DFT results

GaN (gallium(III) nitride), F-Zn pair (F_{i}–Zn_{Ga}), charge -1, spin 1/2, about Cs symmetry, nucleus: Ga with 4 N at 1.94 to 1.95 Å, 4.14 Å from the atom with the most spin, mean of 2 alike / PBEsol on HSE06 geometries (remark: the isotropic part lacks core polarization) / isotropic hf interaction constant a of ⁶⁹Ga: -2.43 MHz / ⁶⁹Ga anisotropic hyperfine parameter b (A∥ = a + 2b): 2.17 MHz